Simulation summary

Crystal  Symmetry  System  Method  Result  experiment
monoclinic Ge2S3  Cc, #9  -  r2SCAN+rVV10  mass density 3.14 g cm⁻³; energy of cohesion 3.78 eV atom⁻¹  -
hexagonal Ag3Pt2La  P6/mmm, #191  -  r2SCAN  mass density 11.86 g cm⁻³; energy relative to competing phases 106 meV/atom; energy of cohesion 4.46 eV atom⁻¹; density of states at the Fermi level 0.25 per eV per atom  -
delta-AlO2H  Pmn21, #31  -  a switching path (energies and Berry phases in PBEsol)  ideal switching field 4.0 MV/cm  -
Na2CdTe2  Ibam  -  r2SCAN+rVV10  volume 30.7 Å³/atom  -
monoclinic TaSmO4  P21/c, #14  -  r2SCAN  static relative permittivity 34.0  -
NaNiGe  P4/nmm  wavelength: 633, thickness: 10  r2SCAN  C* 17; total solar absorptance of a smooth, flat surface 47 %; VLT of a 10 nm film 48 %; width of the energy window where the principal components of Re ε differ in sign 0.76 eV  -
rock-salt CsF  Fm-3m, #225  start: r²SCAN  G₀W₀@r2SCAN  minimum direct G0W0 band gap (r2SCAN starting point) 9.45 eV; energy of the minimum direct gap above Eg in r²SCAN-based G₀W₀ 0.40 eV  -
merwinite (MgCa3Si2O8)  -  -  a learned potential, quasi-harmonic to first order, on a structure that the potential relaxed and DFT didn't  average linear thermal expansion coefficient at 300 K (machine-learning potential) 8.2 10⁻⁶/K; linear thermal expansivity α averaged over 300–1000 K with a machine-learned force field 9.7 10⁻⁶/K; Grüneisen parameter γ at 300 K (MLIP) 1.00; αV KT (300 K, ML potential) 2.51 MPa/K  linear thermal expansion coefficient = 13.4 10⁻⁶/K (merwinite, 273 to 1473 K)
CaTiO3  R3c  temperature: 300  r2SCAN  lattice contribution to the thermal conductivity at 300 K, maximized over direction (Boltzmann equation, r2SCAN functional) 5.34 W m⁻¹ K⁻¹; r2SCAN-BTE orientationally averaged lattice thermal conductivity at 300 K in the isotopically pure limit 5.15 W m⁻¹ K⁻¹; fractional four-phonon contribution to the inverse lifetime of heat-carrying phonons at 300 K from Boltzmann transport theory at the r2SCAN level 9 %; r2SCAN BTE mean free path Λ50 at 50% thermal conductivity accumulation at 300 K 14.3 nm  -
Ba2Pd  Pnma  -  r2SCAN  square root of the Fermi-surface average of v_F² 2.85 10⁵ m/s; maximum-to-minimum plasma frequency ratio 1.71  -
In2TeSe2  Cc  -  r2SCAN+rVV10, averaged at 300 K  ⟨mh*⟩ 0.77 m₀  -
monoclinic HfLuKSe4  P2/m, #10  -  r2SCAN  highest zone-centre vibrational wavenumber excluding the longitudinal-optical (LO) shift 203 cm^-1  -
MgAl2Ge3  I41/amd  -  r2SCAN  total solar absorptance of a smooth, flat surface 15 %; LSPR quality factor −ε′/ε″ (λ = 250 nm) 3.23; power reflection coefficient at 250 nm 85 %; luminous transmittance in daylight (10 nm film) 8 %; difference in %R between polarizations (λ = 250 nm) 6 points; intermediate-to-maximum principal plasma frequency ratio 0.96  -
tetragonal Y2CH  I41/amd, #141  -  r2SCAN  magnetization M 0.21 Bohr magnetons per atom  -
monoclinic AcKSiSe4  P21, #4  -  r2SCAN+rVV10  separation ΔE between the top valence band and the next lower band at the hole band edge 0.30 eV; closest approach in energy of the next band to the lowest conduction band in the vicinity of the CBM 0.28 eV; minimum splitting between the top two valence bands near the VBM 0.20 eV  -
trigonal PdBiTe  P-3m1, #164  -  r2SCAN+rVV10  theoretical VBM–CBM gap 0.00 eV  PdBiTe (C2): band gap = 0 eV (a metal, no gap)
trigonal SnK2F6  P31c, #159  -  HSE06  theoretical VBM–CBM gap 7.87 eV  -
CsCl-type AgLi  -  compare: structure  LDA against the same structure  LDA energy relative to the lower-energy structure reported for its trial 8 meV/atom  -
ZnGeTe5  I-4  -  HSE06  theoretical VBM–CBM gap 1.14 eV  -
cubic Ni20Mg3P6  Fm-3m, #225  -  r2SCAN, at 300 K with vibrations  phonon-corrected volume V at 300 K from the r2SCAN meta-GGA 11.61 Å³/atom  -
Y5In3  P63/mcm  -  r2SCAN  charge-current spin polarization Pj (majority spin positive) 0.0 %; smallest principal plasma frequency 1.62 eV; free-carrier plasma frequency along the direction where it is highest 1.67 eV; ρ0λ 32.9 10⁻¹⁶ Ω m²; (ρλ)_min (best transport axis) 30.3 10⁻¹⁶ Ω m²; ρλ along the worst axis 34.4 10⁻¹⁶ Ω m²  -
RbH2IBr2  Cm  -  r2SCAN+rVV10  mass density 3.41 g cm⁻³; energy relative to competing phases 23 meV/atom; energy of cohesion 2.41 eV atom⁻¹  -
tetragonal ZnCd2Pt3  P4/mmm, #123  -  r2SCAN  volume 16.0 Å³/atom  -
monoclinic Bi5CsTe8  C2/m, #12  temperature: 300  Boltzmann equation in r2SCAN+rVV10  r2SCAN BTE lattice thermal conductivity at 300 K, averaged over x, y and z 0.49 W m⁻¹ K⁻¹  -